[DFT-r2SCAN] Sr5Ta4O15 in P-3c1: valence-band hole effective mass within the ab plane = 6.9 m_e, c-axis hole mass mh,c = 12 m_e
[r²SCAN+rVV10] KAgHgSe2 in C2/m: hole mass along the b-axis = 0.14 m_e, hole effective mass at 2° from the normal to the bc plane = 2.5 m_e, effective mass of holes at 2° to the c-axis = 15 m_e
[r²SCAN+U] Mn(VO)2(PO4)2·4H2O in I4/m: valence-band hole effective mass within the ab plane = 33 m_e
[DFT-r2SCAN] Sc3O3Se in R-3: valence-band hole effective mass within the ab plane = 2.6 m_e, c-axis hole mass mh,c = 9.2 m_e
[r²SCAN+rVV10] Rb2TbDyS4 in P2/m: hole mass along the b-axis = 0.62 m_e, hole mass along the a-axis = 0.63 m_e, out-of-plane hole effective mass (⊥ ab) = 4.3 m_e
[r²SCAN+rVV10] AgBr2Cl6 in C2/c: hole mass along the b-axis = 4.7 m_e, effective mass of holes at an angle of 19° to [101] = 7.6 m_e, effective mass of holes at an angle of 22° to [10−1] = 9.1 m_e
[DFT-r2SCAN] Tl2CdCl2F2 in I4/mmm: valence-band hole effective mass within the ab plane = 0.62 m_e, c-axis hole mass mh,c = 18 m_e
[DFT-r2SCAN] LiAcOBr2 in P4/nmm: valence-band hole effective mass within the ab plane = 2.4 m_e, c-axis hole mass mh,c = 4.8 m_e
[DFT-r2SCAN] TlPd2F5 in Imma: hole mass along the a-axis = 0.45 m_e, c-axis hole mass mh,c = 11 m_e, hole mass along the b-axis = 24 m_e
[r²SCAN+rVV10] AgAlI4 in I-4: valence-band hole effective mass within the ab plane = 1.9 m_e, c-axis hole mass mh,c = 1.6 m_e
[DFT-r2SCAN] Nb2Ni3S8 in Pbam: c-axis hole mass mh,c = 2.6 m_e, hole mass along the a-axis = 2.7 m_e, hole mass along the b-axis = 2.8 m_e
[DFT-r2SCAN] LaAgOTe in P4/nmm: valence-band hole effective mass within the ab plane = 0.38 m_e, c-axis hole mass mh,c = 1.4 m_e
[r²SCAN+U+rVV10] Mo3SCl7 in Cm: effective hole mass along a direction 5° from the a axis = 3.6 m_e, hole mass 5° off the ab-plane normal = 4.7 m_e, hole mass along the b-axis = 6.2 m_e
[r²SCAN+rVV10] PtI2Cl2 in Cmmm: hole mass along the a-axis = 0.97 m_e, hole mass along the b-axis = 1.9 m_e, c-axis hole mass mh,c = 2.4 m_e
[DFT-r2SCAN] LiPdF3 in Immm: hole mass along the a-axis = 0.38 m_e, hole mass along the b-axis = 7.6 m_e
[DFT-r2SCAN] NaTlBaO3 in C2/c: effective mass of holes at 17° to the c-axis = 1.4 m_e, hole mass along the b-axis = 4.0 m_e, hole effective mass at 17° from the normal to the bc plane = 14 m_e
[DFT-r2SCAN] Na2Cu3O4 in C2/m: hole mass along the b-axis = 0.74 m_e, c-axis hole mass mh,c = 3.5 m_e
[DFT-r2SCAN] Sm(SeO3)Cl in Pnma: hole mass along the a-axis = 3.4 m_e, c-axis hole mass mh,c = 7.8 m_e, hole mass along the b-axis = 9.5 m_e
[DFT-r2SCAN] MgP in P42/mnm: valence-band hole effective mass within the ab plane = 0.32 m_e
[DFT-r2SCAN] Bi2CdTcO6 in R3: valence-band hole effective mass within the ab plane = 4.8 m_e, c-axis hole mass mh,c = 5.8 m_e
[r²SCAN+rVV10] AgAl5Te8 in C2: hole effective mass at 2° from the normal to the bc plane = 0.40 m_e, hole mass along the b-axis = 1.1 m_e, effective mass of holes at 2° to the c-axis = 3.1 m_e
[DFT-r2SCAN] K2CeCuF8 in P-1: hole mass along the a-axis = 2.9 m_e
[r²SCAN+rVV10] PbO in Pnma: hole mass along the a-axis = 1.2 m_e, c-axis hole mass mh,c = 2.1 m_e, hole mass along the b-axis = 2.6 m_e
[DFT-r2SCAN] BaCmSi4N7 in P63mc: valence-band hole effective mass within the ab plane = 1.3 m_e
[DFT-r2SCAN] RbCoScS3 in P21/m: hole mass along the b-axis = 0.50 m_e, hole effective mass along [101] = 1.6 m_e
[DFT-r2SCAN] Cu2TeSe3 in Cc: hole mass along the b-axis = 0.66 m_e, hole effective mass along [10−1] = 1.2 m_e, effective mass of holes at an angle of 6° to [101] = 3.4 m_e
[DFT-r2SCAN] Y5As2O10Cl in C2/m: effective hole mass along a direction 8° from the a axis = 2.4 m_e, hole mass 8° off the ab-plane normal = 10 m_e, hole mass along the b-axis = 13 m_e
[DFT-r2SCAN] MgZn2MnS4 in I-42m: valence-band hole effective mass within the ab plane = 2.5 m_e, c-axis hole mass mh,c = 0.99 m_e
[r²SCAN+U] Sr2ErMoO6 in P21/c: hole mass 7° off the ab-plane normal = 2.3 m_e, hole mass along the b-axis = 3.9 m_e, effective hole mass along a direction 7° from the a axis = 13 m_e
[DFT-r2SCAN] BaRuO3 in P3m1: valence-band hole effective mass within the ab plane = 9.1 m_e, c-axis hole mass mh,c = 2.0 m_e
[r²SCAN+U] BaMnAlF7 in C2/c: hole mass along the b-axis = 39 m_e
[r²SCAN+rVV10] BaGa2HfCl8 in P2/m: hole mass 15° off the ab-plane normal = 0.86 m_e, hole mass along the b-axis = 1.1 m_e, effective hole mass along a direction 15° from the a axis = 3.3 m_e